Relaxed structures from a DFT study of the reaction Si-Si + H2 → Si-H + H-Si of one molecule with one Si-Si bond in silicon-rich hydrogenated amorphous silicon nitride (SiN:H) with 13% H (modelled as Si52N56H16)

They can include metastable forms, forms that only their symmetry keeps from distorting, and reference structures, such as a clean host or a free molecule. Many lattices were held, and may come from another functional. Learned potentials proposed many of the starting structures, and made any amorphous part.

A cell of the film with the gas or its products, at a minimum along the reaction's path (18 H, 56 N and 52 Si atoms), relaxed in r2SCAN+rVV10:
126
Lattice="10.9977 -0.0205 -0.093 -0.0211 11.4647 -0.0557 -0.0921 -0.0551 11.6884" pbc="T T T"
N 9.849 7.2 -0.082
N 7.226 10.777 -0.021
Si 2.037 4.722 0.126
N 1.195 1.143 0.291
Si 5.176 3.752 0.331
N 2.996 8.438 0.278
Si 8.856 11.152 0.377
Si 5.855 11.397 0.834
N 8.855 1.377 0.929
Si 7.441 5.664 0.918
Si 7.788 2.773 1.003
Si 8.815 8.204 0.976
Si 4.574 8.575 0.97
H 4.443 2.724 1.112
N 8.666 4.302 1.082
Si 1.552 8.312 1.244
N 0.963 9.959 1.222
N 5.772 5.136 1.305
N 9.296 9.818 1.587
N 4.9 10.163 1.633
N 3.042 4.796 1.653
Si 1.098 1.561 1.964
N 8.011 6.978 2.002
N 0.771 3.311 2.106
Si 10.158 4.127 2.155
Si 4.455 5.767 2.215
N 4.333 7.512 2.349
Si 10.774 10.264 2.355
N 6.894 2.623 2.544
N 10.87 0.519 2.554
Si 9.418 1.344 2.578
Si 6.627 0.944 2.883
Si 2.203 3.931 2.944
N 10.284 5.686 2.877
N 1.609 7.751 2.868
Si 4.273 10.919 3.087
N 9.504 2.942 3.204
N 8.232 0.478 3.412
Si 8.69 6.252 3.436
Si 2.721 1.132 3.595
Si 3.178 8.095 3.589
Si 0.697 6.461 3.706
H -0.015 9.623 3.743
Si 7.923 3.294 3.8
N 7.56 4.964 3.922
N 4.608 5.423 3.891
N 1.797 5.187 3.986
N 3.55 9.678 4.039
N 5.523 0.332 4.098
N 3.07 2.801 4.051
H 6.713 8.279 4.513
Si 6.038 5.122 4.798
Si 3.184 5.668 4.843
N 8.983 7.164 4.9
N 2.296 0.337 5.139
Si 8.459 0.768 5.076
N 2.985 7.31 5.125
N 7.925 2.417 5.298
H 9.871 0.616 5.448
N 5.542 3.615 5.52
Si 3.829 3.211 5.626
Si 10.55 6.581 5.603
Si 7.435 7.585 5.609
Si 3.093 10.34 5.58
N 7.447 11.021 5.713
Si 5.853 0.08 5.811
H 9.52 9.609 5.771
H 10.226 5.179 6.005
N 6.466 6.236 6.073
H -0.032 10.661 6.05
H 0.688 2.163 6.191
N 3.261 4.739 6.217
Si 1.831 1.29 6.529
Si 6.746 2.856 6.459
N 4.56 10.62 6.466
Si 2.238 7.676 6.632
N 2.093 9.376 6.63
Si 8.441 10.046 6.646
N 6.09 1.391 6.944
N 3.27 2.175 6.921
N 0.592 7.176 7
N 7.631 8.571 6.999
Si 0.67 10.233 7.244
N 7.096 3.998 7.72
Si 3.936 5.328 7.677
Si 6.258 5.552 7.681
N 3.27 6.938 7.816
N 1.449 0.216 7.852
N 8.885 11.043 8.001
H 8.24 0.331 8.222
H 7.966 3.947 8.244
Si 4.601 10.507 8.243
N 10.698 9.312 8.328
Si 6.924 8.337 8.517
Si 5.638 1.136 8.589
Si 3.688 2.462 8.619
Si 0.029 7.637 8.596
H 9.789 6.836 8.732
N 5.256 8.918 8.685
N 3.511 4.145 8.885
N 6.831 6.664 8.954
Si 4.01 7.762 9.134
Si 2.532 -0.047 9.192
Si 9.421 10.064 9.301
H 6.83 1.279 9.47
H 9.599 4.4 9.57
N 7.978 9.072 9.672
N 2.71 1.609 9.768
H 0.271 2.593 9.982
N 1.022 7.514 10.023
N 4.513 6.366 10.148
H 9.204 4.438 10.205
N 1.787 10.349 10.283
Si 3.749 4.848 10.445
Si 2.33 8.677 10.355
H 6.76 2.839 10.493
Si 6.156 6.601 10.648
H 9.231 7.027 10.736
Si 1.489 2.354 10.815
N 9.967 10.791 10.796
Si 7.232 9.066 11.255
N 6.529 2.902 11.478
Si 0.444 6.768 11.536
N 5.77 8.179 11.485
Si 0.672 10.907 11.477
H 4.918 0.583 11.597

A cell of the film after the reaction (18 H, 56 N and 52 Si atoms), relaxed in r2SCAN+rVV10:
126
Lattice="10.9977 -0.0205 -0.093 -0.0211 11.4647 -0.0557 -0.0921 -0.0551 11.6884" pbc="T T T"
N 7.129 10.88 -0.097
Si 2.297 4.396 0.242
N 2.895 8.364 0.242
N 1.193 1.044 0.317
Si 5.255 3.73 0.297
Si 8.778 11.19 0.333
H 1.024 5.116 0.4
Si 5.762 11.428 0.809
N 8.868 1.387 0.92
Si 7.456 5.682 0.888
Si 4.479 8.546 0.926
H 4.529 2.683 1.047
Si 7.813 2.779 0.99
Si 8.631 8.343 0.992
N 8.681 4.312 1.067
Si 1.428 8.178 1.158
N 0.836 9.841 1.161
N 5.812 5.117 1.291
N 9.164 9.919 1.583
N 4.834 10.143 1.586
N 3.172 4.635 1.743
Si 1.09 1.498 1.983
N 7.993 6.995 1.988
N 0.785 3.247 2.135
Si 10.165 4.095 2.146
Si 4.501 5.716 2.232
N 4.292 7.464 2.303
Si 10.693 10.223 2.313
N 6.884 2.621 2.516
N 10.858 0.468 2.574
Si 9.41 1.313 2.571
N 1.565 7.666 2.793
Si 6.589 0.942 2.858
N 10.27 5.655 2.853
Si 2.216 3.854 2.99
Si 4.241 10.883 3.062
N 9.495 2.917 3.189
N 8.192 0.481 3.391
Si 8.679 6.24 3.407
Si 3.124 8.053 3.53
Si 2.712 1.087 3.603
H 10.874 9.493 3.577
Si 0.683 6.407 3.681
Si 7.914 3.276 3.784
N 7.557 4.948 3.911
N 4.632 5.433 3.915
N 1.799 5.146 3.974
N 3.503 9.635 4.001
N 5.493 0.307 4.071
N 3.073 2.744 4.084
H 6.687 8.239 4.5
Si 6.049 5.102 4.813
Si 3.181 5.647 4.834
N 8.971 7.156 4.869
N 2.271 0.297 5.131
Si 8.426 0.75 5.053
N 2.93 7.288 5.085
N 7.909 2.402 5.288
H 9.839 0.593 5.417
N 5.536 3.599 5.533
Si 3.826 3.18 5.638
Si 10.526 6.554 5.562
Si 7.429 7.567 5.596
Si 3.064 10.299 5.553
H 9.493 9.611 5.745
N 7.415 10.994 5.674
Si 5.825 0.057 5.784
H 10.195 5.157 5.976
H -0.042 10.654 5.984
N 6.483 6.211 6.083
H 0.681 2.151 6.153
N 3.247 4.713 6.207
N 4.534 10.591 6.429
Si 1.811 1.268 6.509
Si 6.739 2.83 6.462
Si 2.203 7.655 6.603
N 2.062 9.355 6.618
Si 8.414 10.04 6.623
N 6.074 1.361 6.929
N 3.253 2.141 6.92
N 0.549 7.177 6.947
N 7.613 8.562 6.979
Si 0.626 10.23 7.199
N 7.091 3.971 7.732
Si 3.919 5.302 7.667
Si 6.251 5.531 7.683
N 1.405 0.203 7.828
N 3.233 6.906 7.787
N 8.822 11.066 7.968
H 8.153 0.335 8.176
H 7.995 3.946 8.203
Si 4.558 10.478 8.204
N 10.61 9.335 8.261
Si -0.04 7.665 8.509
Si 6.877 8.334 8.486
Si 5.616 1.097 8.574
Si 3.675 2.419 8.611
N 5.204 8.888 8.632
H 9.724 6.862 8.663
N 3.503 4.105 8.873
N 6.811 6.663 8.942
Si 3.964 7.74 9.108
Si 2.472 11.372 9.101
Si 9.348 10.085 9.269
H 6.798 1.229 9.462
N 7.882 9.113 9.65
N 2.709 1.54 9.753
N 0.954 7.571 9.925
H 0.354 2.699 10.136
N 4.486 6.345 10.118
Si 2.274 8.657 10.313
N 1.736 10.324 10.254
Si 3.8 4.804 10.419
H 6.867 2.903 10.458
Si 6.125 6.62 10.625
H 10.704 5.523 10.655
H 8.95 7.39 10.661
N 9.899 10.808 10.759
Si 1.573 2.247 10.883
Si 7.089 9.155 11.22
Si 0.079 6.876 11.286
N 6.589 2.874 11.432
N 5.659 8.207 11.413
N 9.536 7.515 11.491
Si 0.603 10.845 11.451
H 4.789 0.618 11.611

A cell of the film after the reaction (18 H, 56 N and 52 Si atoms), relaxed in r2SCAN+rVV10:
126
Lattice="11.4863 -0.1544 0.0192 -0.1547 11.3908 0.1011 0.0189 0.1016 11.1727" pbc="T T T"
H 4.134 8.06 0.094
N 4.757 5.583 0.219
Si 7.384 6.886 0.182
Si 5.021 3.832 0.433
Si 2.089 3.217 0.544
H 7.667 5.536 0.697
N 8.926 10.442 0.768
N 1.504 1.619 0.939
Si 0.837 10.026 0.893
N -0.062 6.66 1.022
H 4.226 10.332 0.977
Si 4.733 7.133 1.08
Si 9.405 8.878 1.256
N 6.367 7.584 1.424
N 7.87 1.473 1.472
Si 10.397 5.206 1.699
N 11.069 8.991 1.676
Si 7.969 11.209 1.988
N 4.743 3.427 2.096
N 2.006 3.928 2.075
Si 4.862 10.771 2.241
Si 0.347 7.738 2.312
N 6.529 10.282 2.276
N 1.762 10.634 2.278
H 7.502 3.808 2.408
Si 1.783 0.924 2.583
H 8.203 5.391 2.564
Si 4.818 1.73 2.727
N 1.993 7.98 2.749
N 8.635 8.424 2.721
Si 6.924 8.639 2.703
Si 3.477 4.442 2.846
N 9.136 5.702 2.823
Si 7.747 2.434 2.876
Si 0.484 4.148 2.875
Si 3.391 6.864 2.874
H 8.743 11.204 3.24
N 3.239 1.404 3.526
Si 2.296 9.563 3.506
N 4.042 9.839 3.569
N 6.298 1.872 3.652
Si 9.309 7.165 3.725
N 11.029 7.179 3.767
N 0.516 1.01 3.877
N 9.147 2.32 3.882
Si 10.917 2.276 4.041
N 1.105 4.916 4.327
N 6.396 8.392 4.321
N 4.032 7.226 4.443
H 8.932 2.829 4.747
Si 4.785 8.782 4.709
Si 2.603 4.032 4.91
H 6.618 5.84 4.893
Si 0.36 6.359 4.882
N 1.398 9.863 5.054
Si 0.873 0.041 5.323
Si 3.16 1.801 5.257
Si 6.344 2.067 5.334
N 8.686 7.347 5.341
Si 6.983 7.177 5.434
N 10.966 2.789 5.724
H 6.825 3.437 5.663
N 1.579 7.234 5.659
Si 3.188 6.639 5.774
H 7.324 1.094 5.868
N 4.773 1.689 5.919
N 10.656 5.819 6.074
N 3.144 4.991 6.202
N 2.136 0.823 6.29
N 10.961 -0.089 6.444
Si 1.126 8.69 6.379
N 4.638 9.206 6.376
H 4.393 10.177 6.563
Si 11.231 4.3 6.664
Si 9.817 7.227 6.663
N 10.906 8.564 6.845
Si 10.772 1.572 6.915
H 3.816 7.214 6.901
N 6.445 7.259 7.097
Si 1.893 5.114 7.425
Si 4.974 1.409 7.621
H 7.565 11.338 7.735
H 10.364 4.152 7.833
H 8.394 4.326 7.766
Si 5.181 8.287 7.781
Si 10.769 10.026 7.832
Si 2.018 1.286 8.007
N 9.487 1.878 8.036
N 1.931 8.709 7.976
H 4.944 11.361 8.018
N 0.518 2.121 8.067
N 6.454 2.181 8.149
N 7.568 4.749 8.186
N 9.037 7.193 8.232
N 3.554 2.067 8.291
Si 7.466 6.477 8.302
Si 7.907 1.213 8.356
Si 2.375 7.09 8.577
H 5.74 9.297 8.702
N 2.13 4.208 8.857
N 4.937 4.535 8.9
N 4.099 7.289 8.919
Si 6.435 3.716 8.964
Si 1.255 9.893 9.092
Si 3.591 3.489 9.22
N 9.583 9.917 9.184
Si 10.77 2.23 9.25
N 1.886 0.157 9.373
Si 9.658 8.133 9.607
Si 5.023 6.096 9.725
N 6.647 6.751 9.787
N 1.275 6.438 9.865
N 8.086 0.949 10.046
N 10.982 3.746 10.02
Si 1.079 4.683 10.123
H 8.965 5.245 10.219
N 10.792 0.929 10.369
Si 9.276 11.22 10.408
Si 0.254 7.568 10.622
N 6.495 3.331 10.731
N 1.186 9.082 10.672
Si 0.914 0.64 10.844
N 3.64 3.194 10.907
Si 9.571 4.141 10.995
Si 7.893 2.336 11.116
N 8.81 7.952 11.119

A cell of the film after the reaction (18 H, 56 N and 52 Si atoms), relaxed in r2SCAN+rVV10:
126
Lattice="11.4863 -0.1544 0.0192 -0.1547 11.3908 0.1011 0.0189 0.1016 11.1727" pbc="T T T"
N 4.685 5.597 0.231
Si 7.328 6.928 0.156
Si 4.953 3.846 0.443
Si 2.012 3.209 0.548
H 7.615 5.582 0.676
N 8.858 10.449 0.734
N 1.431 1.603 0.906
Si 0.808 10.028 0.943
H 4.167 10.368 0.975
N 11.392 6.522 1.059
Si 4.672 7.157 1.079
Si 9.344 8.89 1.235
N 6.31 7.614 1.407
N 7.814 1.49 1.481
Si 10.36 5.223 1.694
N 11.005 8.996 1.655
Si 7.92 11.223 1.968
N 4.687 3.452 2.105
N 1.943 3.905 2.091
Si 4.805 10.803 2.243
Si 0.286 7.759 2.33
N 6.474 10.308 2.273
N 1.693 10.664 2.317
H 7.447 3.823 2.418
H 8.159 5.416 2.532
Si 1.718 0.96 2.577
Si 4.755 1.758 2.737
N 8.578 8.434 2.707
Si 6.868 8.661 2.689
Si 3.415 4.47 2.837
N 9.09 5.715 2.807
N 1.921 8.015 2.786
Si 7.686 2.448 2.887
Si 0.432 4.186 2.895
Si 3.313 6.9 2.878
H 8.713 11.201 3.21
N 3.175 1.44 3.529
Si 2.232 9.594 3.546
N 3.982 9.877 3.565
N 6.233 1.897 3.667
Si 9.252 7.172 3.715
N 10.969 7.215 3.789
N 0.453 1.054 3.863
N 9.083 2.326 3.896
Si 10.853 2.313 4.043
N 1.071 4.983 4.327
N 6.336 8.412 4.308
N 3.936 7.269 4.448
Si 4.721 8.807 4.687
H 8.863 2.823 4.766
H 6.529 5.844 4.771
Si 2.565 4.103 4.912
Si 0.338 6.427 4.91
N 1.323 9.904 5.086
Si 0.807 0.084 5.308
Si 3.083 1.856 5.254
Si 6.269 2.101 5.347
N 8.604 7.309 5.327
Si 6.904 7.146 5.385
N 10.9 2.821 5.726
H 6.78 3.46 5.679
N 1.526 7.309 5.738
H 7.23 1.109 5.889
N 4.691 1.752 5.933
Si 3.174 6.732 5.881
N 10.624 5.846 6.084
N 3.09 5.045 6.222
N 2.048 0.88 6.274
N 10.887 -0.036 6.395
Si 1.014 8.767 6.45
N 4.576 9.174 6.388
Si 9.739 7.215 6.65
Si 11.166 4.318 6.66
H 8.546 9.934 6.725
H 5.078 10.012 6.686
N 10.775 8.615 6.786
Si 10.703 1.605 6.915
N 6.332 7.156 7.054
Si 4.657 7.679 7.303
Si 9.893 10.031 7.315
Si 1.82 5.092 7.415
Si 4.893 1.426 7.624
H 7.603 -0.016 7.669
H 10.297 4.173 7.83
H 8.342 4.342 7.818
Si 1.915 1.258 8
N 9.409 1.885 8.033
H 4.913 11.373 7.983
N 0.441 2.135 8.075
N 1.737 8.729 8.08
N 6.367 2.209 8.162
N 7.516 4.766 8.236
N 8.961 7.235 8.224
N 3.464 2.023 8.338
Si 7.385 6.5 8.308
Si 7.817 1.252 8.372
Si 2.205 7.058 8.567
N 2.066 4.216 8.863
N 4.863 4.538 8.915
N 3.967 7.234 8.881
Si 6.366 3.735 8.988
N 9.613 9.966 9.126
Si 3.517 3.479 9.234
N 1.658 0.079 9.297
Si 10.693 2.24 9.256
Si 2.076 9.806 9.447
Si 9.668 8.195 9.588
H 3.545 9.864 9.597
Si 4.942 6.108 9.741
N 6.553 6.795 9.78
N 1.174 6.431 9.873
N 10.907 3.757 10.011
N 8.013 0.973 10.052
Si 1 4.681 10.129
H 8.916 5.277 10.233
N 10.696 0.965 10.396
Si 9.216 11.234 10.372
Si 0.257 7.626 10.668
Si 0.796 0.6 10.816
N 6.428 3.348 10.75
N 3.571 3.204 10.922
N 1.354 9.023 10.851
Si 9.511 4.163 10.999
Si 7.832 2.359 11.128
N 8.769 7.98 11.079
H 4.114 8.159 11.229

A cell of the film with the gas or its products, at a minimum along the reaction's path (18 H, 56 N and 52 Si atoms), relaxed in r2SCAN+rVV10:
126
Lattice="11.4863 -0.1544 0.0192 -0.1547 11.3908 0.1011 0.0189 0.1016 11.1727" pbc="T T T"
N 4.769 5.596 0.248
Si 7.416 6.921 0.178
Si 5.027 3.844 0.45
Si 2.093 3.214 0.563
H 7.722 5.578 0.699
N 8.93 10.449 0.735
N 1.507 1.612 0.939
Si 0.939 9.998 0.969
H 4.239 10.357 0.996
N -0.015 6.661 1.097
Si 4.755 7.159 1.094
Si 9.434 8.898 1.246
N 6.397 7.603 1.43
N 7.88 1.489 1.479
Si 10.428 5.211 1.73
N 11.097 9.002 1.666
Si 7.992 11.224 1.973
N 4.758 3.449 2.11
N 2.024 3.926 2.099
N 6.55 10.306 2.282
N 1.783 10.671 2.343
Si 4.879 10.8 2.259
H 7.507 3.828 2.399
Si 0.367 7.767 2.366
Si 1.795 0.967 2.595
H 8.235 5.415 2.592
Si 4.825 1.758 2.745
N 8.665 8.444 2.717
Si 6.952 8.662 2.701
N 9.17 5.723 2.849
N 2.003 8.021 2.821
Si 7.753 2.455 2.88
Si 0.519 4.2 2.915
Si 3.497 4.476 2.851
Si 3.399 6.905 2.897
H 8.791 11.212 3.211
N 3.247 1.447 3.538
Si 2.311 9.604 3.577
N 4.062 9.882 3.593
N 6.307 1.902 3.668
Si 9.337 7.192 3.741
N 11.052 7.24 3.824
N 0.515 1.079 3.851
N 9.155 2.364 3.88
Si 10.922 2.341 4.044
N 1.158 5.001 4.344
N 6.423 8.421 4.322
N 4.038 7.26 4.463
H 8.936 2.891 4.733
Si 4.808 8.807 4.704
H 6.646 5.854 4.787
Si 2.648 4.103 4.928
Si 0.43 6.446 4.934
N 1.375 9.921 5.096
Si 0.818 0.107 5.291
Si 3.146 1.844 5.266
Si 6.331 2.117 5.348
Si 6.995 7.162 5.405
N 8.692 7.356 5.353
N 10.955 2.875 5.724
H 6.783 3.497 5.677
N 1.633 7.318 5.753
H 7.33 1.166 5.886
N 4.764 1.71 5.931
Si 3.278 6.726 5.898
N 10.71 5.884 6.109
N 10.752 0.034 6.231
N 3.179 5.041 6.24
N 2.09 0.872 6.272
N 4.654 9.171 6.401
Si 1.136 8.778 6.465
Si 11.246 4.353 6.673
Si 9.82 7.253 6.676
H 5.095 10.04 6.704
N 10.883 8.619 6.841
Si 10.721 1.636 6.876
N 6.42 7.158 7.072
Si 4.748 7.684 7.326
Si 1.909 5.104 7.434
H 7.704 -0.011 7.632
Si 4.97 1.417 7.627
Si 10.599 10.152 7.6
H 0.577 10.619 7.734
H 8.417 4.327 7.823
H 10.398 4.189 7.856
Si 2.012 1.238 8.008
N 9.473 1.92 8.043
H 4.975 11.367 8.02
N 0.494 2.044 8.057
N 1.917 8.706 8.084
N 6.44 2.203 8.161
N 7.593 4.755 8.241
N 9.04 7.225 8.241
N 3.545 2.047 8.309
Si 7.47 6.488 8.32
Si 7.896 1.251 8.359
Si 2.327 7.055 8.618
N 2.125 4.185 8.863
N 4.938 4.541 8.924
N 4.081 7.246 8.916
Si 6.438 3.729 8.989
N 9.529 10 9.055
Si 3.592 3.478 9.235
Si 10.775 2.201 9.254
H 0.026 9.726 9.34
N 1.935 0.12 9.411
Si 1.464 9.785 9.389
Si 9.717 8.191 9.591
Si 5.04 6.103 9.761
N 6.652 6.778 9.801
N 1.255 6.405 9.899
N 8.09 0.984 10.047
N 10.99 3.713 10.028
Si 1.075 4.653 10.135
H 9.025 5.271 10.24
N 10.809 0.902 10.376
Si 9.267 11.239 10.371
Si 0.355 7.582 10.742
N 6.5 3.346 10.752
Si 0.926 0.6 10.86
N 3.647 3.201 10.925
N 1.536 8.935 10.942
Si 9.597 4.147 11.012
Si 7.902 2.362 11.13
N 8.845 7.987 11.094
H 4.215 8.166 11.241

A cell of the film after the reaction (18 H, 56 N and 52 Si atoms), relaxed in r2SCAN+rVV10:
126
Lattice="11.4863 -0.1544 0.0192 -0.1547 11.3908 0.1011 0.0189 0.1016 11.1727" pbc="T T T"
H 4.159 8.068 0.096
Si 7.402 6.917 0.193
N 4.77 5.606 0.255
Si 5.043 3.854 0.466
Si 2.111 3.234 0.575
H 7.684 5.563 0.7
N 8.938 10.448 0.769
N 1.524 1.636 0.96
Si 0.875 10.04 0.951
H 4.259 10.376 0.987
N -0.043 6.685 1.056
Si 4.748 7.161 1.11
Si 9.425 8.889 1.27
N 6.386 7.61 1.44
N 7.905 1.491 1.504
Si 10.439 5.212 1.72
N 11.086 9.013 1.702
Si 8.004 11.224 2.001
N 4.777 3.455 2.128
N 2.042 3.94 2.109
Si 0.36 7.761 2.348
N 6.559 10.307 2.3
N 1.787 10.663 2.322
Si 4.892 10.804 2.258
H 7.534 3.821 2.436
Si 1.815 0.957 2.61
H 8.235 5.394 2.556
N 8.659 8.426 2.738
Si 6.95 8.66 2.717
Si 4.85 1.759 2.759
N 9.166 5.7 2.826
N 2.003 8.012 2.784
Si 7.781 2.45 2.909
Si 0.527 4.181 2.915
Si 3.513 4.473 2.873
Si 3.399 6.897 2.908
H 8.792 11.206 3.245
Si 2.317 9.589 3.549
N 3.271 1.438 3.555
N 4.066 9.875 3.577
N 6.33 1.896 3.687
Si 9.329 7.154 3.736
N 11.05 7.191 3.803
N 0.552 1.048 3.892
N 9.181 2.335 3.914
Si 10.951 2.306 4.067
N 6.419 8.415 4.334
N 1.161 4.958 4.356
N 4.02 7.279 4.473
Si 4.805 8.816 4.71
H 8.963 2.833 4.784
H 6.587 5.841 4.786
Si 2.662 4.088 4.947
Si 0.417 6.398 4.923
N 1.404 9.893 5.086
Si 0.898 0.074 5.336
Si 3.187 1.836 5.286
N 8.678 7.279 5.344
Si 6.369 2.099 5.367
Si 6.976 7.138 5.404
H 6.848 3.47 5.697
N 1.609 7.283 5.733
N 11.001 2.813 5.751
H 7.356 1.131 5.904
Si 3.263 6.729 5.904
N 4.801 1.71 5.95
N 10.702 5.824 6.099
N 3.186 5.043 6.248
N 2.149 0.858 6.309
N 10.961 -0.045 6.399
Si 1.089 8.74 6.423
N 4.659 9.185 6.406
Si 11.264 4.308 6.686
Si 9.815 7.192 6.662
H 8.64 9.92 6.699
H 5.131 10.038 6.708
N 10.851 8.588 6.786
Si 10.801 1.59 6.932
N 6.403 7.15 7.073
Si 4.738 7.696 7.327
Si 9.969 10.013 7.331
Si 1.916 5.113 7.442
H 7.684 -0.009 7.686
Si 4.998 1.432 7.65
H 10.404 4.16 7.863
H 8.442 4.349 7.855
Si 2.05 1.285 8.035
N 1.889 8.72 8.03
N 9.51 1.873 8.054
N 0.543 2.105 8.097
H 4.982 11.382 8.057
N 6.467 2.216 8.184
N 9.028 7.22 8.231
N 3.578 2.088 8.316
N 7.604 4.765 8.256
Si 7.456 6.495 8.322
Si 7.915 1.253 8.392
Si 2.318 7.084 8.603
H 0.092 10.162 8.611
N 2.153 4.227 8.887
N 4.96 4.561 8.938
N 4.069 7.265 8.921
Si 6.456 3.74 9.011
N 9.493 9.94 9.145
Si 1.383 9.879 9.234
Si 10.793 2.208 9.277
Si 3.614 3.508 9.25
N 1.963 0.166 9.421
Si 9.669 8.194 9.602
Si 5.037 6.123 9.768
N 6.645 6.8 9.806
N 1.24 6.439 9.884
N 11.002 3.725 10.043
N 8.108 0.987 10.076
Si 1.084 4.682 10.147
H 9.023 5.271 10.256
N 10.816 0.905 10.387
Si 9.276 11.217 10.396
Si 0.264 7.596 10.666
N 6.515 3.353 10.773
N 1.288 9.058 10.774
Si 0.94 0.642 10.873
N 3.662 3.215 10.937
Si 9.604 4.148 11.023
N 8.839 7.967 11.128
Si 7.918 2.362 11.153

A cell of the film with the gas or its products, at a minimum along the reaction's path (18 H, 56 N and 52 Si atoms), relaxed in r2SCAN+rVV10:
126
Lattice="11.4863 -0.1544 0.0192 -0.1547 11.3908 0.1011 0.0189 0.1016 11.1727" pbc="T T T"
H 4.152 8.045 0.101
Si 7.394 6.896 0.217
N 4.773 5.585 0.266
Si 5.04 3.833 0.476
Si 2.11 3.226 0.59
H 7.684 5.549 0.736
N 8.941 10.45 0.806
Si 0.853 10.036 0.94
N 1.523 1.629 0.98
H 4.217 10.295 1.04
N -0.056 6.678 1.068
Si 4.741 7.141 1.118
Si 9.421 8.885 1.292
N 7.899 1.481 1.512
N 6.377 7.594 1.457
Si 10.425 5.21 1.746
N 11.081 9.006 1.721
Si 7.985 11.217 2.026
N 4.765 3.434 2.137
N 2.031 3.936 2.121
N 6.544 10.291 2.303
N 1.774 10.646 2.324
Si 4.871 10.772 2.276
H 7.521 3.816 2.448
Si 0.361 7.755 2.357
Si 1.8 0.936 2.626
H 8.231 5.396 2.611
Si 6.942 8.647 2.731
Si 4.834 1.736 2.763
N 2.006 7.998 2.787
N 8.652 8.423 2.755
Si 7.769 2.442 2.915
Si 0.515 4.165 2.927
Si 3.504 4.457 2.886
N 9.164 5.703 2.87
Si 3.398 6.878 2.916
H 8.755 11.206 3.282
N 3.256 1.419 3.565
Si 2.312 9.577 3.554
N 4.057 9.859 3.606
N 6.318 1.874 3.685
Si 9.336 7.17 3.765
N 11.057 7.196 3.82
N 0.533 1.025 3.917
N 9.168 2.331 3.922
Si 10.939 2.291 4.082
N 1.14 4.939 4.373
N 6.418 8.412 4.351
N 4.039 7.244 4.476
Si 4.8 8.793 4.725
H 8.953 2.846 4.783
H 6.654 5.846 4.804
Si 0.413 6.388 4.936
Si 2.642 4.07 4.958
N 1.409 9.876 5.098
Si 3.175 1.828 5.293
Si 0.892 0.056 5.362
Si 6.364 2.076 5.365
Si 7 7.153 5.427
N 8.699 7.343 5.377
H 6.876 3.436 5.693
N 1.637 7.251 5.724
N 10.984 2.804 5.764
H 7.325 1.085 5.905
Si 3.287 6.69 5.908
N 4.79 1.728 5.952
N 10.696 5.845 6.12
N 2.15 0.849 6.324
N 3.181 5.011 6.263
Si 1.146 8.703 6.425
N 4.644 9.155 6.418
N 10.979 -0.074 6.482
Si 11.249 4.315 6.697
Si 9.83 7.24 6.699
H 5.063 10.031 6.729
N 10.919 8.577 6.885
Si 10.796 1.586 6.953
N 6.413 7.142 7.089
Si 4.742 7.669 7.34
Si 1.909 5.108 7.457
Si 4.996 1.419 7.645
H 8.436 4.328 7.846
H 7.591 11.345 7.781
H 10.387 4.166 7.871
Si 10.786 10.04 7.869
Si 2.04 1.291 8.044
N 1.928 8.703 8.035
H 4.978 11.362 8
N 9.51 1.888 8.075
N 0.54 2.127 8.11
N 6.475 2.183 8.187
N 3.578 2.068 8.332
N 7.605 4.744 8.263
Si 7.459 6.474 8.336
N 9.018 7.221 8.254
Si 7.932 1.225 8.394
Si 2.332 7.076 8.626
N 2.154 4.22 8.902
N 4.965 4.535 8.945
N 4.083 7.237 8.933
Si 6.46 3.712 9.015
Si 1.268 9.902 9.139
N 9.595 9.93 9.22
Si 10.79 2.233 9.291
Si 3.613 3.493 9.261
N 1.912 0.164 9.418
Si 9.656 8.146 9.636
Si 5.045 6.094 9.779
N 6.653 6.769 9.824
N 1.262 6.436 9.914
N 8.112 0.964 10.085
N 10.999 3.748 10.059
Si 1.092 4.68 10.166
H 9.002 5.269 10.274
H 4.747 0.474 10.398
H 5.495 0.5 10.412
N 10.814 0.933 10.409
Si 9.296 11.229 10.448
Si 0.249 7.578 10.667
N 1.19 9.088 10.717
N 6.514 3.333 10.779
Si 0.937 0.647 10.887
N 3.657 3.201 10.948
Si 9.595 4.151 11.04
Si 7.918 2.349 11.16
N 8.818 7.966 11.152
